* GeSb2Te4 (space group R3m): RPBE (remark: doubtful: it includes the strain energy of another functional's geometry) heat of formation -0.1 eV atom⁻¹; vs observed: GeSb2Te4 (phase not stated): formation enthalpy = -92 kJ/mol
* InGa2As2Sb (space group P3m1), neutral Ga on the In site (Ga_{In}), 24-atom cell: DFT-LDA mean radial displacement of the defect's first coordination shell (positive outward) -0.125 Å, maximum host-atom displacement 0.143 Å
* ZrTi2N3 (100) (space group C2/m), 19.6 Å film: DFT-LDA electron work function 3.0 eV
* PdNiGe2 (010) (space group Pmc21), 12.0 Å film: DFT (PBEsol) average nearest-neighbour interatomic distance 2.397 Å, distance between the top and bottom atomic planes of the slab 10.75 Å, shortest interatomic distance 2.343 Å
* ordered MgSn0.25Si0.75N2 (space group C2), neutral Sn on the Mg site (Sn_{Mg}) (site 1 of 3), 32-atom cell, from the pure elements: DFT (PBE) energy of formation 4.2 eV
* HfNF (110) (space group F-43m), 16.3 Å film: AM05 (remark: doubtful: it includes the strain energy of another functional's geometry) surface formation energy 1.1 J/m^2
* SnSi2 (11-20) (space group P3m1), 6.2 Å film, hydrogen-capped: HSE06@PBE ionization energy 5.1 eV
* Ta2NbN3 (10-10) (space group P-62c), 9.1 Å film: PET-MAD-S 1.6 (machine-learned potential) surface formation energy 3.1 J/m^2
* HfSn3Te6S2, sheet: DFT (r2SCAN) (remark: doubtful) mixing enthalpy ΔH_mix with respect to HfSn3S8 and HfSn3Te8 in the same 2D structure 5.018 meV atom⁻¹
* KNaMg2As2 (space group P4mm), neutral Na-on-Mg antisite, 24-atom cell, from the pure elements: PET-OMat-S (machine-learned potential) energy of formation 1.1 eV
* CsFe2SiAs (100) (space group I4mm), 3.7 Å film: DFT (PBEsol) surface formation energy 1.0 J/m^2
* Li3Al2 (0001) (space group R-3m), 18.8 Å film: PBE+D3(BJ) density of states within about 0.2 eV of the Fermi energy 0.387 states/eV per atom
* RuNi (space group R-3m): SCAN density of states within about 0.4 eV of the Fermi energy 1.231 states/eV per atom
* YSc2InN4 (space group I4/mmm), (100) surface, 7.0 Å film: RPBE (remark: doubtful: it includes the strain energy of another functional's geometry) surface formation energy 0.8 J/m^2
* TaMo3 (space group Fm-3m): EAM (force field) bulk modulus B_0 257 GPa
* δ′-NbN (10-10), 10.3 Å film: optB88-vdW (remark: doubtful: it includes the strain energy of another functional's geometry) surface formation energy 2.6 J/m^2
* GeSi5N8 (space group Pm), neutral N vacancy (site 8 of 8), 28-atom cell: DFT-LDA (remark: doubtful: the k-mesh, or the interpolation on it, may be too coarse) calculated max. energy gap near E_F 1.778 eV
* Hf2CoAuSn2 (11-20) (space group R3m), 6.6 Å film: DFT (PBEsol) electron work function 4.5 eV
* ordered Hf0.5Ti0.5N (010) (space group C2/m), 4.6 Å film: DFT (r2SCAN) (remark: doubtful: it includes the strain energy of another functional's geometry) surface formation energy 3.1 J/m^2
* MoSTe (space group R3m), 2D sheet, 2 layers: PBE+D3(BJ) average nearest-neighbour interatomic distance 2.518 Å, vertical height h between the lowest and highest atoms 9.762 Å, mean interlayer distance 6.373 Å
* Cu2Au7Zn3 (space group P-62m): PET-OMAD-S (machine-learned potential) speed of sound (shear waves, polycrystal) 1.299 km/s, θ_D from the mean sound velocity 176.0 K
* alpha-cristobalite-like CO2 (100) (space group P41212), 6.1 Å film: HSE06@PBE calculated bandgap 7.1 eV
* HfSn4S10 (space group C2/m), 2D sheet, 1 layer: optB88-vdW (remark: doubtful: the k-mesh, or the interpolation on it, may be too coarse) heat of formation -0.6 eV atom⁻¹
* Ni2GeSi (space group P21), (100) surface, 9.2 Å film: DFT (PBE) density of states within about 0.2 eV of the Fermi energy 0.381 states/eV per atom